Calculated properties

When ZrNbSi [I4/mmm] is calculated with r²SCAN, the mean Bader charge (Zr) is 1.38 e, the mean Bader charge (Nb) is 0.38 e and the mean Bader charge (Si) is -1.76 e.
When Lu₅Sn₃O [I4/mcm] is calculated with r²SCAN, the mean Bader charge (Lu) is 1.51 e, the mean Bader charge (Sn) is -2.03 e and the mean Bader charge (O) is -1.48 e.
We ran r²SCAN on Ba₂PdGa₃Al₄ [P4̄m2] and found that its mean Bader charge (Ba) is 1.18 e, its mean Bader charge (Pd) is -1.62 e, its mean Bader charge (Ga) is -1.38 e and its mean Bader charge (Al) is 0.85 e.
When Mg₄ZnO₄(OH)₂ [P3̄m1] is calculated with r²SCAN+rVV10, the mean Bader charge (Mg) is 1.75 e, the mean Bader charge (Zn) is 1.31 e, the mean Bader charge (O) is -1.57 e and the mean Bader charge (H) is 0.56 e.
We ran r²SCAN on Co₂Rh₄Ir₅ [C2/m] and found that its mean Bader charge (Co) is 0.48 e, its mean Bader charge (Rh) is -0.05 e and its mean Bader charge (Ir) is -0.15 e.
We ran r²SCAN on SrCu₂F₈ [I4̄] and found that its mean Bader charge (Sr) is 1.78 e, its mean Bader charge (Cu) is 1.59 e and its mean Bader charge (F) is -0.62 e.
When Fe₃Rh₄Ge [P4/mmm] is calculated with r²SCAN, the mean Bader charge (Fe) is 0.71 e, the mean Bader charge (Rh) is -0.62 e and the mean Bader charge (Ge) is 0.34 e.
We ran r²SCAN on TaAlB4 [Immm] and found that its mean Bader charge (Ta) is 1.41 e, its mean Bader charge (Al) is 2.34 e and its mean Bader charge (B) is -0.94 e.
We ran r²SCAN on La₄ScAg₅ [P4/mmm] and found that its mean Bader charge (La) is 1.28 e, its mean Bader charge (Sc) is 1.51 e and its mean Bader charge (Ag) is -1.32 e.
We ran r²SCAN+rVV10 on C12H8ClNO5S [P-1] and found that its mean Bader charge (C) is 0.06 e, its mean Bader charge (H) is 0.11 e, its mean Bader charge (O) is -0.99 e, its mean Bader charge (N) is 0.38 e, its mean Bader charge (S) is 3.25 e and its mean Bader charge (Cl) is -0.24 e.
When V2Pd8Au [C2/m] is calculated with r²SCAN, the mean Bader charge (V) is 1.23 e, the mean Bader charge (Pd) is -0.28 e and the mean Bader charge (Au) is -0.22 e.
When C₆H₇NS [Pc] is calculated with r²SCAN+rVV10, the mean Bader charge (C) is 0.00 e, the mean Bader charge (H) is 0.24 e, the mean Bader charge (N) is -1.21 e and the mean Bader charge (S) is -0.48 e.